Calculated properties

C36H30O6 in P-1 | r²SCAN+rVV10 | distance between the nearest carbon and hydrogen atoms: 1.08 angstrom | shortest C–C bond length: 1.36 angstrom | distance between the nearest carbon and oxygen atoms: 1.36 angstrom
Sr3Pd3Ga8 in Immm | DFT-r2SCAN | distance between the nearest palladium and gallium atoms: 2.56 angstrom | distance between the nearest strontium and palladium atoms: 3.14 angstrom | distance between the nearest strontium and gallium atoms: 3.20 angstrom
KAg2ZrF8 in P-1 | DFT-r2SCAN | distance between the nearest zirconium and fluorine atoms: 2.01 angstrom | distance between the nearest silver and fluorine atoms: 2.15 angstrom | distance between the nearest potassium and fluorine atoms: 2.62 angstrom
Sr7Bi3O2 in I4/mmm | r²SCAN+rVV10 | distance between the nearest strontium and oxygen atoms: 2.52 angstrom | distance between the nearest strontium and bismuth atoms: 3.37 angstrom
Ir3PtB3 in R-3 | DFT-r2SCAN | distance between the nearest iridium and boron atoms: 2.08 angstrom | distance between the nearest platinum and boron atoms: 2.31 angstrom
Ti3VFe8 in R3m | DFT-r2SCAN | shortest Fe–Fe bond length: 2.39 angstrom | distance between the nearest titanium and iron atoms: 2.80 angstrom | distance between the nearest vanadium and iron atoms: 2.81 angstrom
Ba2SiO4 in P21/m | DFT-r2SCAN | distance between the nearest silicon and oxygen atoms: 1.64 angstrom | distance between the nearest barium and oxygen atoms: 2.67 angstrom
V2Ni9As in P4/mmm | DFT-r2SCAN | distance between the nearest vanadium and nickel atoms: 2.45 angstrom | shortest Ni–Ni bond length: 2.48 angstrom | distance between the nearest nickel and arsenic atoms: 2.49 angstrom
FrTlCuF6 in Imma | DFT-r2SCAN | distance between the nearest copper and fluorine atoms: 1.87 angstrom | distance between the nearest thallium and fluorine atoms: 2.15 angstrom | distance between the nearest francium and fluorine atoms: 3.28 angstrom
SnAs2Se4 in R-3m | r²SCAN+rVV10 | distance between the nearest arsenic and selenium atoms: 2.64 angstrom | distance between the nearest tin and selenium atoms: 2.92 angstrom
La3Zn3Si in Imm2 | DFT-r2SCAN | distance between the nearest zinc and silicon atoms: 2.48 angstrom | shortest Zn–Zn bond length: 2.54 angstrom | distance between the nearest lanthanum and zinc atoms: 3.18 angstrom | distance between the nearest lanthanum and silicon atoms: 3.22 angstrom
CsU2S4 in P2/m | r²SCAN+rVV10 | distance between the nearest uranium and sulfur atoms: 2.74 angstrom | distance between the nearest cesium and sulfur atoms: 3.55 angstrom
VCu2Zn3 in P4/mmm | DFT-r2SCAN | distance between the nearest copper and zinc atoms: 2.56 angstrom | shortest V–V bond length: 2.68 angstrom
C13H11N3O2 in Cc | r²SCAN+rVV10 | distance between the nearest hydrogen and nitrogen atoms: 1.03 angstrom | distance between the nearest carbon and hydrogen atoms: 1.08 angstrom | distance between the nearest oxygen and nitrogen atoms: 1.24 angstrom | distance between the nearest carbon and nitrogen atoms: 1.29 angstrom | shortest C–C bond length: 1.37 angstrom
TaFe6P4 in P-6m2 | DFT-r2SCAN | distance between the nearest iron and phosphorus atoms: 2.16 angstrom | distance between the nearest tantalum and phosphorus atoms: 2.68 angstrom
BaEuAg2Se2F2 in P4mm | DFT-r2SCAN | distance between the nearest europium and fluorine atoms: 2.51 angstrom | distance between the nearest barium and fluorine atoms: 2.65 angstrom | distance between the nearest silver and selenium atoms: 2.77 angstrom
YAgMo2O8 in I-4m2 | DFT-r2SCAN | distance between the nearest molybdenum and oxygen atoms: 1.77 angstrom | distance between the nearest yttrium and oxygen atoms: 2.31 angstrom | distance between the nearest silver and oxygen atoms: 2.38 angstrom
Hf3NbIn2 in Cmmm | DFT-r2SCAN | distance between the nearest hafnium and indium atoms: 2.98 angstrom | distance between the nearest hafnium and niobium atoms: 3.00 angstrom
K2F13 in P-1 | DFT-r2SCAN | shortest F–F bond length: 1.41 angstrom | distance between the nearest potassium and fluorine atoms: 2.67 angstrom
K3Tl2AgI6 in C2/m | r²SCAN+rVV10 | distance between the nearest silver and iodine atoms: 3.15 angstrom | distance between the nearest potassium and iodine atoms: 3.42 angstrom | distance between the nearest thallium and iodine atoms: 3.44 angstrom
RuRh2Ga4 in I4/mmm | DFT-r2SCAN | distance between the nearest rhodium and gallium atoms: 2.57 angstrom | distance between the nearest ruthenium and gallium atoms: 2.57 angstrom
RbCmTe4 in P4/nbm | r²SCAN+rVV10 | shortest Te–Te bond length: 2.80 angstrom | closest curium–tellurium separation: 3.24 angstrom | distance between the nearest rubidium and tellurium atoms: 3.74 angstrom
FrFeP in C2/m | r²SCAN+rVV10 | distance between the nearest iron and phosphorus atoms: 2.32 angstrom | distance between the nearest francium and phosphorus atoms: 3.52 angstrom
Cs2AgBr3Cl in Amm2 | r²SCAN+rVV10 | distance between the nearest silver and chlorine atoms: 2.46 angstrom | distance between the nearest silver and bromine atoms: 2.57 angstrom | distance between the nearest cesium and chlorine atoms: 3.49 angstrom
TiNiAl in Amm2 | DFT-r2SCAN | shortest Ni–Ni bond length: 2.37 angstrom | distance between the nearest nickel and aluminum atoms: 2.38 angstrom | distance between the nearest titanium and nickel atoms: 2.69 angstrom | shortest Ti–Ti bond length: 2.73 angstrom
YScAu4Ga2 in R-3m | DFT-r2SCAN | distance between the nearest scandium and gold atoms: 2.74 angstrom | distance between the nearest gold and gallium atoms: 2.79 angstrom | distance between the nearest yttrium and gold atoms: 2.97 angstrom
Sr3Sb2O in Cmcm | r²SCAN+rVV10 | distance between the nearest strontium and oxygen atoms: 2.30 angstrom | distance between the nearest strontium and antimony atoms: 3.43 angstrom
C26H24CoN2O12 in P-1 | r²SCAN+rVV10 | distance between the nearest hydrogen and oxygen atoms: 0.98 angstrom | distance between the nearest hydrogen and carbon atoms: 1.08 angstrom | distance between the nearest carbon and oxygen atoms: 1.23 angstrom | distance between the nearest nitrogen and carbon atoms: 1.34 angstrom | shortest C–C bond length: 1.38 angstrom | distance between the nearest cobalt and oxygen atoms: 2.08 angstrom
Ca3MgCu3 in P21/m | DFT-r2SCAN | shortest Cu–Cu bond length: 2.44 angstrom | distance between the nearest magnesium and copper atoms: 2.63 angstrom | distance between the nearest calcium and copper atoms: 2.91 angstrom
Y3Fe7Co2 in R-3m | DFT-r2SCAN | distance between the nearest iron and cobalt atoms: 2.44 angstrom | shortest Fe–Fe bond length: 2.57 angstrom | distance between the nearest yttrium and cobalt atoms: 2.99 angstrom | distance between the nearest yttrium and iron atoms: 3.00 angstrom
LiAg2PSe4 in I-4 | DFT-r2SCAN | distance between the nearest phosphorus and selenium atoms: 2.23 angstrom | distance between the nearest lithium and selenium atoms: 2.52 angstrom | distance between the nearest silver and selenium atoms: 2.62 angstrom
BaGaAlO4 in C2 | DFT-r2SCAN | distance between the nearest aluminum and oxygen atoms: 1.75 angstrom | distance between the nearest gallium and oxygen atoms: 1.82 angstrom | distance between the nearest barium and oxygen atoms: 2.66 angstrom